DFT results

compound  symmetry  functional  result
CsCuS  Cmcm  r²SCAN+rVV10  calculated bandgap 1.8 eV
double perovskite Ba₂MgTeO₆  -  DFT-r2SCAN  volumetric mass density 6.44 g/cc; decomposition energy ΔEd (compound minus competing phases) -77 meV per atom; atomization energy per atom 5.03 eV/atom
La2NiMnO6  P63/mmc  r²SCAN+rVV10  volume 12 A^3/atom
tungsten iridium boride W₉Ir₉B₂  Pmm2, #25  DFT-PBE  volumetric mass density 19.75 g/cc; atomization energy per atom 7.99 eV/atom; D(EF) 0.48 per eV per atom
Ba₂RuO₃(BO₃)  P4̄2₁m, #113  DFT-r2SCAN  ΔEf -2.4 eV/atom
calcium copper aluminum oxide CaCu₃Al₄O₁₂  Im3̄, #204  DFT-r2SCAN  volume 9 A^3/atom
magnesium niobium oxide Mg₂Nb₄O₇  P4/mmm, #123  DFT-PBE  calculated bandgap 0.0 eV
Ru-Os-Ir-Zn compound Ru₂OsIr₃Zn₂  P6̄m2, #187  DFT-PBE  modulus of rigidity 132 GPa; tensile modulus 339 GPa
Lu₂SeF₄  R3̄m, #166  r²SCANh  ΔEf -3.8 eV/atom
sodium calcium antimonide NaCaSb  P6̄2m, #189  DFT-r2SCAN  volume 29 A^3/atom
thallium mercury fluoride Tl₂HgF₄  Cmmm, #65  r²SCAN+rVV10  magnetic moment per atom 0.0 Bohr magnetons per atom
lithium iron oxide Li₅Fe₃O₈  R3̄m, #166  r²SCAN+U  magnetic moment per atom 0.2 Bohr magnetons per atom
lead aluminum tantalum oxide Pb₂AlTaO₆  Fm3̄m, #225  DFT-r2SCAN  magnetic moment per atom 0.0 Bohr magnetons per atom
gallium chromium tungsten oxide GaCrWO₆  P4₂nm, #102  r²SCAN+U  volume 10 A^3/atom
titanium manganese phosphide TiMnP  Pnma, #62  DFT-r2SCAN  volumetric mass density 5.73 g/cc; decomposition energy ΔEd (compound minus competing phases) -91 meV per atom; atomization energy per atom 4.83 eV/atom; D(EF) 0.21 per eV per atom
magnesium vanadium oxide MgV₃O₄  R3̄m, #166  r²SCAN+U  maximum local magnetic moment 2.15 Bohr magnetons; spontaneous magnetization 0.00 T; energy of the lowest non-ferromagnetic order relative to the ferromagnetic state -415 meV per magnetic atom